Computed values

rev-vdW-DF2 gives the (010) surface of In2PAs (Pmn21) (17.0 Å film) (remark: doubtful: it includes the strain energy of another functional's geometry) a surface energy γ of 0.59 J/m2.